Computed values

When Mg2HgZnS4 in I-42m is calculated with HSE06, the electron effective mass m* is 0.22 m0. When a 2D sheet of ordered MoSSe₀.₅Te₀.₅ in Pm (1 layer) is calculated with rVV10, the electron effective mass m* is 0.60 m0. We ran rVV10 on a sheet of CaMnCl6 in C2 (2 layers) and found that its electron effective mass m* is 4.89 m0. We ran HSE06 on KNa₂Au₃P₂ in R-3m and found that its electron effective mass m* is 0.25 m0. We ran r2SCAN+D3(BJ)-ATM on Bi₂Si₂O₇ in C2/m and found that its electron effective mass m* is 0.70 m0. We ran r2SCAN on ordered Mg₀.₂₅Hg₀.₂₅Zn₀.₅Te in I-4 and found that its electron effective mass m* is 0.11 m0. When a 2D sheet of MgAl₂Se₄ in R-3m (2 layers) is calculated with r2SCAN+D4, the electron effective mass m* is 0.18 m0. When Li3Al2GaS6 in Cm is calculated with PBEsol (remark: doubtful), the electron effective mass m* is 0.41 m0. When a 2D sheet of Ca₂HgBr₆ in C2/m (2 layers) is calculated with r2SCAN+D3(BJ)-ATM, the electron effective mass m* is 0.59 m0. When a sheet of Y2CI2 in P-3m1 (2 layers) is calculated with r2SCAN+rVV10, the electron effective mass m* is 0.35 m0. We ran r2SCAN on RbCdInIBr₅ in P1 and found that its electron effective mass m* is 0.63 m0. We ran r2SCAN on IrSnSe in P21/c and found that its electron effective mass m* is 2.07 m0.